Calculated properties

[r2SCAN meta-GGA] MnPt5Au2 (space group I4/mmm): Mn atomic magnetic moment μ(Mn) = 4.09 μB, Au atomic magnetic moment μ(Au) = 0.04 μB
[r2SCAN meta-GGA] CrPt5Sb (space group P4/mmm): Cr atomic magnetic moment μ(Cr) = 3.25 μB
[r2SCAN meta-GGA] Ti2MnRu (space group #123): Ti atomic magnetic moment μ(Ti) = -0.47 μB, Mn atomic magnetic moment μ(Mn) = 1.77 μB, Ru atomic magnetic moment μ(Ru) = 0.16 μB
[r²SCAN+rVV10] Rb3Ce2CrS6 (space group C2/m): Ce atomic magnetic moment μ(Ce) = 1.00 μB, Cr atomic magnetic moment μ(Cr) = 2.89 μB
[r2SCAN meta-GGA] Sr2Eu(PO4)2 (space group #166): Eu atomic magnetic moment μ(Eu) = 6.82 μB
[r2SCAN meta-GGA] Y3Sc (space group #63): Sc atomic magnetic moment μ(Sc) = 0.62 μB
[r2SCAN meta-GGA] Y5Cu2Au (space group I4/mcm): Au atomic magnetic moment μ(Au) = 0.04 μB
[r²SCAN+U] Na3CoIn3O8 (space group R-3m): Co atomic magnetic moment μ(Co) = 1.15 μB